Simulation summary

Crystal, Symmetry, System, Method, Remark, Result
tetragonal strontium titanate, -, "osmium replacing titanium, charge +2, spin 1, about C1 symmetry, nucleus: O with 2 Ti at 1.87 to 2.05 Å and 2 Sr at 2.69 to 2.70 Å, 4.29 Å from the atom with the most spin", HSE06, some of the distortion may be the host's own, isotropic ¹⁷O hyperfine constant A_iso -0.69 MHz; anisotropic ¹⁷O hyperfine coupling constant b (A∥ = a + 2b) -0.74 MHz; ¹⁷O nuclear quadrupole coupling e²Qq/h -0.99 MHz; asymmetry of the EFG tensor 0.20; integrated spin magnetization in the atom's Voronoi volume 0.008 electrons; PAW-sphere p spin population of the atom 0.006 electrons
wurtzite AlN, P63mc, "Ge on Al's site next to O on N's site, charge +1, spin 1/2, about Cs symmetry, nucleus: O with 3 Al at 1.83 to 1.84 Å, part of the defect, 2.48 Å from the atom with the most spin", r²SCAN on HSE06 geometries, this charge is never the stable one; in a test radical the isotropic part was over 25% off the all-electron value, isotropic ¹⁷O hyperfine constant A_iso -155 MHz; anisotropic ¹⁷O hyperfine coupling constant b (A∥ = a + 2b) -23.8 MHz
m-hafnium oxide, -, "zirconium-barium pair (Zr_Hf–Ba_Hf), charge -1, spin 1/2, about C1 symmetry, nucleus: O with 3 Hf at 2.05 to 2.12 Å, 2.66 Å from the atom with the most spin", HSE06, this charge is never the stable one, isotropic ¹⁷O hyperfine constant A_iso -5.99 MHz; anisotropic ¹⁷O hyperfine coupling constant b (A∥ = a + 2b) -4.01 MHz; ¹⁷O nuclear quadrupole coupling e²Qq/h -0.72 MHz; asymmetry of the EFG tensor 0.82; integrated spin magnetization in the atom's Voronoi volume 0.022 electrons; s-projected spin magnetization within the atom's PAW sphere 0.001 electrons
zinc oxide, -, "vacancy-lithium pair (Va_O–Li_Zn), charge 0, spin 1/2, about Cs symmetry, nucleus: O with 4 Zn at 1.95 to 1.99 Å, 1.95 Å from the atom with the most spin, mean of 2 alike", r²SCAN on HSE06 geometries, this charge is never the stable one; in a test radical the isotropic part was over 25% off the all-electron value, isotropic ¹⁷O hyperfine constant A_iso -19.1 MHz; anisotropic ¹⁷O hyperfine coupling constant b (A∥ = a + 2b) -3.87 MHz
MgO, Fm-3m, "Re on Mg's site, charge +3, spin 1, about D4h symmetry, nucleus: O with 1 Re at 2.02 Å and 5 Mg at 2.16 to 2.26 Å, 2.02 Å from the atom with the most spin, mean of 2 alike", r²SCAN on HSE06 geometries, in a test radical the isotropic part was over 25% off the all-electron value, isotropic ¹⁷O hyperfine constant A_iso -8.94 MHz; anisotropic ¹⁷O hyperfine coupling constant b (A∥ = a + 2b) 4.79 MHz
α-alumina, "R-3c, #167", "beryllium replacing aluminum, charge +2, spin 3/2, about C3 symmetry, nucleus: O with 3 Al at 1.89 to 2.00 Å, with the most spin, mean of 3 alike", r²SCAN on HSE06 geometries, in a test radical the isotropic part was over 25% off the all-electron value, isotropic ¹⁷O hyperfine constant A_iso -30.5 MHz; anisotropic ¹⁷O hyperfine coupling constant b (A∥ = a + 2b) -35.2 MHz
ordered Hf0.5Zr0.5O2, "Pc, #7", "oxygen-silicon pair (O_i–Si_Hf), polar orthorhombic phase, Hf and Zr in alternate (001) planes, charge -1, spin 1/2, about C1 symmetry, nucleus: O with 1 O at 1.98 Å, 1 Hf at 2.04 Å and 2 Zr at 2.16 to 2.20 Å, 1.98 Å from the atom with the most spin", DD-PBE0 on HSE06 geometries, this charge is never the stable one, isotropic ¹⁷O hyperfine constant A_iso -59.1 MHz; anisotropic ¹⁷O hyperfine coupling constant b (A∥ = a + 2b) -75.9 MHz; ¹⁷O nuclear quadrupole coupling e²Qq/h -6.44 MHz; integrated spin magnetization in the atom's Voronoi volume 0.460 electrons
m-zirconia, -, "silver replacing zirconium, charge 0, spin 1/2, about C1 symmetry, nucleus: O with 3 Zr at 2.08 to 2.18 Å, 2.7 Å from the atom with the most spin", HSE06, "a lower, rearranged state exists", isotropic ¹⁷O hyperfine constant A_iso -4.12 MHz; anisotropic ¹⁷O hyperfine coupling constant b (A∥ = a + 2b) -4.25 MHz; ¹⁷O nuclear quadrupole coupling e²Qq/h 1.02 MHz; asymmetry of the EFG tensor 0.65; integrated spin magnetization in the atom's Voronoi volume 0.022 electrons; s-projected spin magnetization within the atom's PAW sphere 0.001 electrons
rutile titanium dioxide, -, "silver replacing titanium, charge -2, spin 1/2, about C2h symmetry, nucleus: O with 2 Ti at 1.87 to 1.92 Å and 1 Ag at 2.10 Å, 2.1 Å from the atom with the most spin, mean of 2 alike", r²SCAN on HSE06 geometries, in a test radical the isotropic part was over 25% off the all-electron value, isotropic ¹⁷O hyperfine constant A_iso -56.7 MHz; anisotropic ¹⁷O hyperfine coupling constant b (A∥ = a + 2b) -22.8 MHz
4H-silicon carbide, -, "oxygen-germanium pair (O_C–Ge_Si), 4H polytype, charge +1, spin 1/2, on the hexagonal site of C and the quasi-cubic site of Si, about Cs symmetry, nucleus: O with 3 Si at 1.83 to 1.85 Å, part of the defect, 2.56 Å from the atom with the most spin", PBEsol on HSE06 geometries, -, isotropic ¹⁷O hyperfine constant A_iso -190 MHz; anisotropic ¹⁷O hyperfine coupling constant b (A∥ = a + 2b) -10.7 MHz; ¹⁷O nuclear quadrupole coupling e²Qq/h 5.71 MHz; integrated spin magnetization in the atom's Voronoi volume 0.114 electrons
rutile germanium dioxide, "P4_2/mnm, #136", "nitrogen-nitrogen pair (N_O–N_O), charge -1, spin 1/2, about C1 symmetry, nucleus: O with 3 Ge at 1.85 to 1.91 Å, 2.71 Å from the atom with the most spin", PBEsol on HSE06 geometries, -, isotropic ¹⁷O hyperfine constant A_iso -1.73 MHz; anisotropic ¹⁷O hyperfine coupling constant b (A∥ = a + 2b) -2.63 MHz; ¹⁷O nuclear quadrupole coupling e²Qq/h 7.31 MHz; integrated spin magnetization in the atom's Voronoi volume 0.013 electrons
bixbyite indium oxide, -, "ruthenium replacing indium, charge +1, spin 1, on the In site with 6 O at a mean 2.18 Å, about Ci symmetry, nucleus: O with 1 Ru at 1.97 Å and 3 In at 2.22 to 2.30 Å, 1.97 Å from the atom with the most spin, mean of 2 alike", HSE06, -, isotropic ¹⁷O hyperfine constant A_iso -2.77 MHz; anisotropic ¹⁷O hyperfine coupling constant b (A∥ = a + 2b) 4.66 MHz; ¹⁷O nuclear quadrupole coupling e²Qq/h -3.06 MHz; asymmetry of the EFG tensor 0.49; integrated spin magnetization in the atom's Voronoi volume 0.102 electrons; s-projected spin magnetization within the atom's PAW sphere 0.001 electrons
hexagonal La2O3, P-3m1, "Ge on La's site next to a vacancy of O, charge 0, spin 1/2, on the O site with 4 La at a mean 2.39 Å, about Cs symmetry, nucleus: O with 5 La at 2.40 to 2.85 Å, 3.19 Å from the atom with the most spin", PBEsol on HSE06 geometries, this charge is never the stable one, isotropic ¹⁷O hyperfine constant A_iso -11.7 MHz; anisotropic ¹⁷O hyperfine coupling constant b (A∥ = a + 2b) -3.17 MHz; ¹⁷O nuclear quadrupole coupling e²Qq/h 1.18 MHz; integrated spin magnetization in the atom's Voronoi volume 0.034 electrons
α-quartz silica, -, "oxygen-hafnium pair (O_i–Hf_Si), charge +2, spin 1, about C1 symmetry, nucleus: O with 2 Si at 1.57 to 1.64 Å, 3.14 Å from the atom with the most spin", HSE06, -, isotropic ¹⁷O hyperfine constant A_iso -2.63 MHz; anisotropic ¹⁷O hyperfine coupling constant b (A∥ = a + 2b) -1.04 MHz; ¹⁷O nuclear quadrupole coupling e²Qq/h -5.33 MHz; asymmetry of the EFG tensor 0.30; integrated spin magnetization in the atom's Voronoi volume 0.008 electrons; s-projected spin magnetization within the atom's PAW sphere 0.001 electrons
sinoite (disilicon dinitride oxide), -, "nitrogen-carbon pair (N_O–C_N), charge +1, spin 1/2, about C1 symmetry, nucleus: O with 2 Si at 1.61 to 1.62 Å, 4.95 Å from the atom with the most spin", r²SCAN on HSE06 geometries, in a test radical the isotropic part was over 25% off the all-electron value, isotropic ¹⁷O hyperfine constant A_iso -1.52 MHz; anisotropic ¹⁷O hyperfine coupling constant b (A∥ = a + 2b) -0.25 MHz
tetragonal zirconium silicate, "I4_1/amd, #141", "yttrium-lanthanum pair (Y_Zr–La_Zr), charge 0, spin 1, about C1 symmetry, nucleus: O with 1 Si at 1.60 Å, 1 Y at 2.29 Å and 1 La at 2.40 Å, 5.61 Å from the atom with the most spin", HSE06, the defect's images may have set the spin's place, isotropic ¹⁷O hyperfine constant A_iso -9.35 MHz; anisotropic ¹⁷O hyperfine coupling constant b (A∥ = a + 2b) -29.5 MHz; ¹⁷O nuclear quadrupole coupling e²Qq/h -6.30 MHz; asymmetry of the EFG tensor 0.81; integrated spin magnetization in the atom's Voronoi volume 0.354 electrons; s-projected spin magnetization within the atom's PAW sphere 0.005 electrons
tetragonal hafnium silicate, "I4_1/amd, #141", "phosphorus-aluminum pair (P_Si–Al_Si), charge +1, spin 1/2, about Cs symmetry, nucleus: O with 1 Al at 1.81 Å and 2 Hf at 2.20 to 2.33 Å, with the most spin", PBEsol on HSE06 geometries, -, isotropic ¹⁷O hyperfine constant A_iso -18.0 MHz; anisotropic ¹⁷O hyperfine coupling constant b (A∥ = a + 2b) -71.3 MHz; ¹⁷O nuclear quadrupole coupling e²Qq/h -6.94 MHz; integrated spin magnetization in the atom's Voronoi volume 0.489 electrons
cubic Y2O3, Ia-3, "Zn on Y's site, charge +2, spin 3/2, on the Y site with 6 O at a mean 2.28 Å, about C3 symmetry, nucleus: O with 4 Y at 2.24 to 2.35 Å, 2.73 Å from the atom with the most spin, mean of 3 alike", r²SCAN on HSE06 geometries, "a lower, rearranged state exists; the ground state is unsure; in a test radical the isotropic part was over 25% off the all-electron value", isotropic ¹⁷O hyperfine constant A_iso -5.46 MHz; anisotropic ¹⁷O hyperfine coupling constant b (A∥ = a + 2b) -5.82 MHz
rutile tin dioxide, -, "silver replacing tin, charge -1, spin 1, about D2h symmetry, nucleus: O with 2 Sn at 2.02 Å and 1 Ag at 2.12 Å, 2.12 Å from the atom with the most spin, mean of 2 alike", HSE06, -, isotropic ¹⁷O hyperfine constant A_iso -47.9 MHz; anisotropic ¹⁷O hyperfine coupling constant b (A∥ = a + 2b) -12.5 MHz; ¹⁷O nuclear quadrupole coupling e²Qq/h 7.50 MHz; asymmetry of the EFG tensor 0.11; integrated spin magnetization in the atom's Voronoi volume 0.147 electrons; s-projected spin magnetization within the atom's PAW sphere 0.012 electrons
monoclinic gallium oxide, -, "zinc-magnesium pair (Zn_Ga–Mg_Ga), charge 0, spin 1, on the Ga site with 4 O at a mean 1.84 Å and the Ga site with 6 O at a mean 2.00 Å, about C1 symmetry, nucleus: O with 3 Ga at 1.86 to 2.00 Å, 2.49 Å from the atom with the most spin", DD-PBE0 on HSE06 geometries, the ground state is unsure, isotropic ¹⁷O hyperfine constant A_iso -17.3 MHz; anisotropic ¹⁷O hyperfine coupling constant b (A∥ = a + 2b) -11.6 MHz; ¹⁷O nuclear quadrupole coupling e²Qq/h 3.39 MHz; integrated spin magnetization in the atom's Voronoi volume 0.131 electrons
monoclinic IGZO, "P2/m, #10", "zinc-tungsten pair (Zn_Ga–W_In), Ga and Zn ordered in rows, charge +1, spin 1/2, on the In site with 6 O at a mean 2.19 Å, about C1 symmetry, nucleus: O with 1 W at 1.99 Å, 1 Zn at 2.07 Å and 2 In at 2.23 Å, 1.99 Å from the atom with the most spin", DD-PBE0 on HSE06 geometries, -, isotropic ¹⁷O hyperfine constant A_iso -2.03 MHz; anisotropic ¹⁷O hyperfine coupling constant b (A∥ = a + 2b) -6.05 MHz; ¹⁷O nuclear quadrupole coupling e²Qq/h 1.27 MHz; integrated spin magnetization in the atom's Voronoi volume 0.046 electrons